DFT results

r2SCAN ΔSCF on r2SCAN+rVV10 geometries predicts that an O atom (in Cl3HHfLaO2; bonded to Hf and La) of the adsorbed product of the step La-O-H* + HfCl4 → La-O-HfCl3* + HCl (earlier: LaCp3 binds at O-H and loses Cp as CpH, then H2O replaces the grafted group's Cp with OH, releasing CpH (twice)) on α-cristobalite SiO2 (101) with silanol number αOH = 4.9 nm⁻² (single silanols) (coverage = 0.61/nm2) (remark: not checked against measurements; the product may have lower forms) has a core-level O 1s binding-energy shift (relative to O bonded to 2 H in gaseous H2O) of -4.48 eV, an initial-state part of the O 1s shift (relative to O bonded to 2 H in gaseous H2O) of -0.65 eV and a final-state (screening) part of the O 1s shift (relative to O bonded to 2 H in gaseous H2O) of -3.83 eV.
HSE06 ΔSCF on r2SCAN geometries gives an O atom (of a hydroxyl; neighbours Ga at 1.92 Å (which has 4 O), In at 2.21 Å (5 O); H at 0.992 Å; 0.99 Å from the defect) at interstitial H (charge -1; as a hydroxyl; nearest metals Ga at 2.5 Å, Zn at 2.7 Å, In at 2.8 Å, In at 3.1 Å and In at 3.1 Å) in amorphous InGaZnO4 of low density (4.75 g/cm³) (remark: a learned potential made the glass; metals trap two of the electrons, and in HSE06 such forms are almost never as stable as charge +1; includes a lasting rearrangement of the glass; without the cell's charged background, about 0.2 eV higher per unit of positive charge) a core-level O 1s binding-energy shift (relative to its element's mean in the defect-free film) of 1.38 eV.